DFT results

With transition-state theory on HSE06-D3(BJ)//r2SCAN+rVV10, we obtain for the reaction N-H* + HfCp(NMe2)3 → N-Hf(C5H5)(NMe2)2* + HNMe2 (HfCp(NMe2)3 = (cyclopentadienyl)tris(dimethylamido)hafnium) at a full inhibitor layer of acetylacetone (enol) (bound by Hacac + NH2* → C5H7O2* + NH3; 3.4 per nm²) on amorphous Si3N4 with 4.3×10¹⁴ cm⁻² NH2 and 4.3×10¹⁴ cm⁻² NH (1.16 nm² supercell, gas pressure 10 Pa) (remark: not checked against measurements; from a constrained structure, not a true saddle; its edge-sharing tetrahedra may be unusually reactive; one patch of a glass that a learned potential made; the slab has a lower form; with estimated vibrations) a log10 of the rate constant of the reaction from the adsorbed state in s⁻¹ (250 °C) of -65.5. Calculations on the reaction [C2H5O]* + HfCl4 → Cl* + [C2H5O]HfCl3* at a full inhibitor layer of ethanol (bound by EtOH + OH* → C2H5O* + H2O; 4.5 per nm²) on hydroxylated monoclinic ZrO2 (-111) surface with a bridging OH density of 4.5 nm⁻² (1.33 nm² supercell, gas pressure 10 Pa) with transition-state theory on optB88-vdW//r2SCAN+rVV10 (remark: not checked against measurements; from a constrained structure, not a true saddle; with estimated vibrations) yield a log10 of the rate constant of the reaction from the adsorbed state in s⁻¹ (250 °C) of 11.5 and a log10 of the reaction probability per collision (250 °C) of -0.9. Calculations on the reaction [C6H4N3]* + HfCl4 → Cl* + [C6H4N3]HfCl3 at a full inhibitor layer of benzotriazole (bound by benzotriazole + OH* → C6H4N3* + H2O; 2.1 per nm²), less one molecule per cell, on amorphous SiO2 with 4.1 OH per nm² (1.45 nm² cell, gas at 10 Pa) with transition-state theory on HSE06-D3(BJ)//r2SCAN+rVV10 (remark: not checked against measurements; an unconfirmed saddle; one patch of a glass that a learned potential made; the reference layer relaxed to a lower form; the slab has a lower form; with estimated vibrations) yield a log10 of the rate constant of the reaction from the adsorbed state in s⁻¹ (250 °C) of -2.9. With transition-state theory on rev-vdW-DF2//r2SCAN+rVV10, we obtain for the reaction [C2H5S]* + HfCp(NMe2)3 → NMe2* + [C2H5S]Hf(C5H5)(NMe2)2 (HfCp(NMe2)3 = (cyclopentadienyl)tris(dimethylamido)hafnium) at a full inhibitor layer of ethanethiol (bound by EtSH + OH* → C2H5S* + H2O; 3.3 per nm²) on amorphous HfO2 film surface with an areal OH density of 6.7/nm² (1.19 nm² supercell, gas pressure 10 Pa) (remark: not checked against measurements; an unconfirmed saddle; one patch of a glass that a learned potential made; with estimated vibrations) a log10 of the rate constant of the reaction from the adsorbed state in s⁻¹ (250 °C) of -2.4. With transition-state theory on HSE06-D3(BJ)//r2SCAN+rVV10, we obtain for the reaction O-[C3H9Si]* + Hf(NMe2)4 → O-Hf(NMe2)3* + [C3H9Si]NMe2 (Hf(NMe2)4 = tetrakis(dimethylamido)hafnium) at a full inhibitor layer of (dimethylamino)trimethylsilane (bound by SiMe3(NMe2) + H* → SiC3H9* + C2H7N; 3.4 per nm²), less one molecule per cell, on amorphous TiO2 film surface with an areal OH density of 4.1/nm² (1.46 nm² supercell, gas pressure 10 Pa) (remark: not checked against measurements; an unconfirmed saddle; one patch of a glass that a learned potential made; with estimated vibrations) a log10 of the rate constant of the reaction from the adsorbed state in s⁻¹ (250 °C) of -11.1. With transition-state theory on optB88-vdW//r2SCAN+rVV10, we obtain for the reaction [C2H5O]* + Hf(OtBu)4 → OtBu* + [C2H5O]Hf(OtBu)3 (Hf(OtBu)4 = tetrakis(tert-butoxo)hafnium) at a full inhibitor layer of ethanol (bound by EtOH → C2H5O* + ½ H2; 6.7 per nm²), less one molecule per cell, on bare W(110) (1.48 nm² cell, gas at 10 Pa) (remark: not checked against measurements; from a constrained structure, not a true saddle; the reference layer relaxed to a lower form; with estimated vibrations) a log10 of the rate constant of the reaction from the adsorbed state in s⁻¹ (250 °C) of -34.7. Calculations on the reaction O-H* + MoF6 → O-MoF5* + HF at a full inhibitor layer of ethanol (bound by EtOH + OH* → C2H5O* + H2O; 5.4 per nm²) on amorphous Al2O3 with 7.2 OH per nm² (1.11 nm² cell, gas at 10 Pa) with transition-state theory on optB88-vdW//r2SCAN+rVV10 (remark: not checked against measurements; from a constrained structure, not a true saddle; one patch of a glass that a learned potential made; the slab has a lower form; with estimated vibrations) yield a log10 of the rate constant of the reaction from the adsorbed state in s⁻¹ (400 °C) of 8.7. Calculations on the reaction RuO4 → RuO3* + O* at a full inhibitor layer of butylphosphonic acid (bound by BuPO3H2 → PC4H10O3* + ½ H2; 5.4 per nm²) on bare Cu(111) slab (1.48 nm² supercell, gas pressure 10 Pa) with transition-state theory on rev-vdW-DF2//r2SCAN+rVV10 (remark: not checked against measurements; a higher saddle may lie on the way; from a constrained structure, not a true saddle; the adsorbed precursor is ionized, so this holds only at about one per cell; the inhibitors move aside, over an unknown barrier; with estimated vibrations) yield a log10 of the rate constant of the reaction from the adsorbed state in s⁻¹ (250 °C) of -11.9. With transition-state theory on optB88-vdW//r2SCAN+rVV10, we obtain for the reaction HfCp2Cl2 → Hf(C5H5)2Cl* + Cl* (HfCp2Cl2 = dichlorobis(cyclopentadienyl)hafnium) at a full inhibitor layer of acetic acid (bound by AcOH → C2H3O2* + ½ H2; 7.6 per nm²) on bare Ru(0001) slab (1.57 nm² supercell, gas pressure 10 Pa) (remark: not checked against measurements; a surface atom is drawn up, over an unknown barrier; an inhibitor lifts off the surface, over an unknown barrier; from a constrained structure, not a true saddle; includes a rearrangement of the surface; the inhibitors move aside, over an unknown barrier; with estimated vibrations) a log10 of the rate constant of the reaction from the adsorbed state in s⁻¹ (250 °C) of -23.5. Calculations on the reaction GeH4 → GeH3* + H* (with the H going to the surface's N or O, opening one of the surface's Si-N bonds) on a-Si2N2O with mixed termination (1.7 NH2 + 3.4 OH + 3.4 NH per nm²) (1.18 nm² supercell, gas pressure 10 Pa) with transition-state theory on rev-vdW-DF2//r2SCAN+rVV10 (remark: this method missed its lab check on sticking probabilities; an unconfirmed saddle; its edge-sharing tetrahedra may be unusually reactive; one patch of a glass that a learned potential made; the slab has a lower form; with estimated vibrations) yield a log10 of the rate constant of the reaction from the adsorbed state in s⁻¹ (250 °C) of -4.1. With transition-state theory on optB88-vdW//r2SCAN+rVV10, we obtain for the reaction [C4H9O3P]H* + Mo(NtBu)2(NMe2)2 → [C4H9O3P]Mo(NtBu)2(NMe2)* + HNMe2 (Mo(NtBu)2(NMe2)2 = bis(tert-butylimido)bis(dimethylamido)molybdenum) at a full inhibitor layer of butylphosphonic acid (bound by BuPO3H2 → PC4H10O3* + ½ H2; 5.9 per nm²) on bare Mo(110) slab (1.54 nm² supercell, gas pressure 10 Pa) (remark: not checked against measurements; from a constrained structure, not a true saddle; with estimated vibrations) a log10 of the rate constant of the reaction from the adsorbed state in s⁻¹ (250 °C) of -49.4. Calculations on the reaction SiMe2(NMe2)2 → SiMe2(NMe2)* + NMe2* (SiMe2(NMe2)2 = bis(dimethylamino)dimethylsilane) on bare Co(0001) slab (0.84 nm² supercell, gas pressure 10 Pa) with transition-state theory on optB88-vdW//r2SCAN+rVV10 (remark: r2SCAN+rVV10 missed its lab check on sticking probabilities; crowded by its periodic images; with estimated vibrations) yield a log10 of the rate constant of the reaction from the adsorbed state in s⁻¹ (250 °C) of 3.0. With transition-state theory on optB88-vdW//r2SCAN+rVV10, we obtain for the reaction MoO2Cl2 → MoO2Cl2* (between the inhibitors) at a full inhibitor layer of butyltrihydroxysilane (bound by Si(nBu)(OH)3 → SiC4H11O3* + ½ H2; 5.6 per nm²), less one molecule per cell, on clean TiN(100) (1.78 nm² supercell, gas pressure 10 Pa) (remark: not checked against measurements; from a constrained structure, not a true saddle; the top may be a constrained point on the way into the layer; with estimated vibrations) a log10 of the rate constant of the reaction from the adsorbed state in s⁻¹ (400 °C) of 9.2. Calculations on the reaction O-H* + Ru(C6H6)(chd) → O-Ru(chd)(C6H6·H)* (Ru(C6H6)(chd) = (benzene)(1,3-cyclohexadiene)ruthenium) on amorphous MoO3 slab with a surface OH density of 4.1 per nm², modeling the native oxide on molybdenum (1.46 nm² supercell, gas pressure 10 Pa) with transition-state theory on HSE06-D3(BJ)//r2SCAN+rVV10 (remark: r2SCAN+rVV10 missed its lab check on sticking probabilities; a lower path may exist; from a constrained structure, not a true saddle; its electronic state is in doubt; one patch of a glass that a learned potential made; with estimated vibrations) yield a log10 of the rate constant of the reaction from the adsorbed state in s⁻¹ (250 °C) of -10.2. With transition-state theory on ωB97M-V//r2SCAN+rVV10, we obtain for the reaction NH2* + Hacac → acac* + NH3 (Hacac = acetylacetone (enol)) on AlN(0001) with three NH2 and one NH3 per four surface Al atoms (1.00 nm² supercell, gas pressure 10 Pa) (remark: r2SCAN+rVV10 missed its lab check on sticking probabilities; an upper limit; from a constrained structure, not a true saddle; the polar slab has an unscreened field; with estimated vibrations) a log10 of the rate constant of the reaction from the adsorbed state in s⁻¹ (250 °C) of -26.1. With transition-state theory on ωB97M-V//r2SCAN+rVV10, we obtain for the reaction [C4H9S]* + Ru(tmm)(CO)3 → [C4H9S]Ru(tmm)(CO)2* + CO (Ru(tmm)(CO)3 = tricarbonyl(trimethylenemethane)ruthenium) at a full inhibitor layer of butanethiol (bound by BuSH + OH* → C4H9S* + H2O; 3.1 per nm²), less one molecule per cell, on amorphous Ta2O5 film surface with an areal OH density of 4.7/nm² (1.27 nm² supercell, gas pressure 10 Pa) (remark: not checked against measurements; an unconfirmed saddle; one patch of a glass that a learned potential made; the slab has a lower form; with estimated vibrations) a log10 of the rate constant of the reaction from the adsorbed state in s⁻¹ (250 °C) of -6.8.